Task: estimate the r²SCAN result for hexagonal Al3 Co1 Ge1 Sc3 Si1 (P-6).
Answer: ΔH_f -0.8 eV/atom

Task: estimate the AM05 result for cubic Al1 Ir1 Nb6 (Pm-3).
Answer: ΔH_f -0.3 eV/atom

Task: estimate the HSE result for orthorhombic Al2 Ca2 S5 (Ima2).
Answer: ΔH_f -1.6 eV/atom

Task: estimate the r²SCAN+SOC result for trigonal AgInSe2 (silver indium selenide) (P3m1) (remark: doubtful: it includes the strain energy of another functional's geometry).
Answer: ΔH_f -0.4 eV/atom
Experiment gives AgInSe2 (I-42d) a formation enthalpy of -241.8 kJ/mol.

Q: What does r²SCAN+SOC give for rhombohedral Hf1 Na1 S2 (R-3m)?
A: The ΔH_f is -1.7 eV/atom.

Q: What does HSE give for tetragonal Ag3 Bi1 Te4 (I-42m)?
A: The ΔH_f is -0.1 eV/atom.

Task: estimate the PET-OMAD-S (machine-learned potential) result for rhombohedral Cs2 Hg1 I6 Sn1 (R-3).
Answer: ΔH_f -1.0 eV/atom

Task: estimate the MS1 result for monoclinic Pb2ZrTiO6 (PZT 50/50) (Cm) (remark: doubtful: it includes the strain energy of another functional's geometry).
Answer: ΔH_f -2.5 eV/atom